DFT results

Formula & Symmetry & System & Functional & Density of electronic states g(E) within roughly 0.2 eV on either side of the Fermi level [states/eV per atom] \\
\hline
CuSnSb2 & I-42d & at p = 3 GPa & r2SCAN meta-GGA & 0.480 \\